With r²SCAN+rVV10, we obtain for triclinic C₂₄H₃₂N₈O₆S₂ (P1̄) a mean Bader basin volume V_Bader of C of 9.8 Å³, a mean Bader basin volume V_Bader of H of 5.5 Å³, a mean Bader basin volume V_Bader of O of 16.2 Å³, a mean Bader basin volume V_Bader of N of 13.8 Å³ and a mean Bader basin volume V_Bader of S of 5.6 Å³.

Calculations on monoclinic CsLiBeBr₄ (P2₁/m) with r²SCAN+rVV10 yield a hole effective mass along the b axis of 0.53 m0 and a hole effective mass along [100] of 7.7 m0.

Calculations on rhombohedral Rb₂ICl (R3̄m) with r²SCAN+rVV10 yield a Rb 4p orbital occupancy per atom of 6.0, a Rb 4p-band center vs. VBM (occupied states) of -9.43 eV, an I 5p orbital occupancy per atom of 5.7, an I 5p-band center vs. VBM (occupied states) of -0.48 eV, a Cl 3p orbital occupancy per atom of 5.8 and a Cl 3p-band center vs. VBM (occupied states) of -1.54 eV.

Calculations on monoclinic Mg₈RhBi₂ (C2/m) with r2SCAN yield a shear modulus G of 9.9 GPa, a Young's modulus of 27.6 GPa, a Poisson's ratio of 0.39, a mass density of 4.73 g/cm³, an inverse volume compressibility of 39.9 GPa and an A^U of 2.3.

Calculations on Bi5V2O12 (C2) with r²SCAN+U yield a mean Bader charge on bismuth atoms of 2.01 e, a mean Bader charge on vanadium atoms of 2.24 e and a mean Bader charge on oxygen atoms of -1.21 e.

With r²SCAN+U, we obtain for brownmillerite-type Ca₂MnFeO₅ a pressure derivative of the band gap of 0.8 meV/GPa, a theoretical ∂Eg/∂(ln V) of -0.10 eV, a logarithmic volume derivative of the magnetic moment of 0.20 and an inverse volume compressibility of 134 GPa.

Calculations on YFe2Al (Pmma) with r²SCAN+SOC yield a magnetization due to electron spin of 0.71 T.

With r2SCAN, we obtain for Ca2Au4Zn3 (Cmce) a volume-specific absorption cross-section σ_abs/V of a small sphere in H₂O (400–700 nm) of 22 μm²/μm³ and a volume-specific absorption cross-section σ_abs/V of a small sphere in H₂O (700–1350 nm) of 3.2 μm²/μm³.